Calculated properties

| Compound | Symmetry | Case | Theory | Remark | Result |
|---|---|---|---|---|---|
| germanium (100) surface in the 2×1 reconstruction with one hydrogen atom bonded to each dimer atom | - | C atom (in CH3; bonded to 3 H, and to Ge of the surface) of reacted InMe3 (split into C2H6In (on Ge) and CH3 (on Ge)), coverage 0.78 per nm² | r2SCAN on r2SCAN+rVV10 geometries | other products may be lower | ground-state Bader charge of C -0.43 e; atoms-in-molecules (AIM) charge on C with the core vacancy present and its charge counted -1.25 e; increase in the adsorbate's Bader electron population with the core hole (an overestimate of the charge transfer) 0.44 |
| monoclinic HfO2(-111) hydroxylated to 2.3 bridged and 2.3 terminal OH groups/nm² | - | C atom (bonded to 3 H and C; one of 4 alike) of intact adsorbed SiH2(NEt2)2, coverage 0.57 per nm² | r2SCAN on r2SCAN+rVV10 geometries | - | ground-state Bader charge of C 0.01 e; atoms-in-molecules (AIM) charge on C with the core vacancy present and its charge counted -1.10 e; increase in the adsorbate's Bader electron population with the core hole (an overestimate of the charge transfer) 0.12; max–min spread in initial-state C 1s chemical shifts among like atoms 0.36 eV |
| AlN(0001) with 0.75 ML NH2 and 0.25 ML NH3 together capping every top Al atom | - | C atom (bonded to 3 H and C; one of 3 alike) of intact adsorbed AlEt3, coverage 1.00 per nm² | r2SCAN on r2SCAN+rVV10 geometries | the slab has an unscreened polarization field | ground-state Bader charge of C 0.04 e; atoms-in-molecules (AIM) charge on C with the core vacancy present and its charge counted -1.07 e; increase in the adsorbate's Bader electron population with the core hole (an overestimate of the charge transfer) 0.08; max–min spread in initial-state C 1s chemical shifts among like atoms 0.15 eV |
| OH-terminated α-cristobalite SiO2(101) bearing 4.9 single Si–OH groups per square nanometer | - | C atom (in a molecule with no bond to the surface; bonded to 3 H and N; one of 3 alike) of intact adsorbed AlH3(NMe3), coverage 0.61 per nm² | r2SCAN on r2SCAN+rVV10 geometries | - | ground-state Bader charge of C 0.28 e; atoms-in-molecules (AIM) charge on C with the core vacancy present and its charge counted -0.80 e; increase in the adsorbate's Bader electron population with the core hole (an overestimate of the charge transfer) 0.06; max–min spread in initial-state C 1s chemical shifts among like atoms 0.36 eV |
| molybdenum mononitride | No. 62 | diffusion of interstitial C, at rest C takes a site of N and pushes that atom out, at the highest saddle for diffusion in three dimensions, C next to 2 N and 3 Mo | r2SCAN meta-GGA | - | Bader charge on C -0.56 e; carbon atomic volume V from Bader partitioning 7.1 Å³ |
| amorphous Si3N4 with areal densities of 4.3 × 10¹⁴ NH2/cm² and 4.3 × 10¹⁴ NH/cm² | - | C atom (in a molecule with no bond to the surface; bonded to 2 O and C) of intact adsorbed acetic acid, coverage 0.86 per nm² | r2SCAN on r2SCAN+rVV10 geometries | one small patch, and a learned potential made the glass; the surface is metastable, as it has a lower form; less sure, as electrons probably drifted into a level that the hole pulls down | atoms-in-molecules (AIM) charge on C with the core vacancy present and its charge counted 0.48 e; increase in the adsorbate's Bader electron population with the core hole (an overestimate of the charge transfer) 0.23 |
| bare TiN(100) | - | C atom (in C4H10N; bonded to 3 H and C; one of 2 alike) of the adsorbed product of the step SiH2(NEt2)2 → SiH2(NEt2)* + NEt2*, coverage 0.86 per nm² | r2SCAN on r2SCAN+rVV10 geometries | the program warned about the relaxation's electronic state; the product may have lower forms; the hole is probably overscreened in this small cell | atoms-in-molecules (AIM) charge on C with the core vacancy present and its charge counted -1.11 e; increase in the adsorbate's Bader electron population with the core hole (an overestimate of the charge transfer) 0.59 |
| 0.25 ML O(fcc)/Pt(111)-(2×2) | - | C atom (in C9H9O3Ru; bonded to 2 H, C and Ru; C-C 1.43 Å, C-Ru 2.18 Å) of the adsorbed product of the step Ru(dmbd)(CO)3 → C9H9O3Ru* + H* (Ru(dmbd)(CO)3 dissociates at a C-H bond of one of the diene's methyls; dmbd = 2,3-dimethylbutadiene), coverage 0.94 per nm² | r2SCAN on r2SCAN+rVV10 geometries | the program warned about the relaxation's electronic state; the product may have lower forms | ground-state Bader charge of C -0.15 e; atoms-in-molecules (AIM) charge on C with the core vacancy present and its charge counted -1.15 e; increase in the adsorbate's Bader electron population with the core hole (an overestimate of the charge transfer) 0.83 |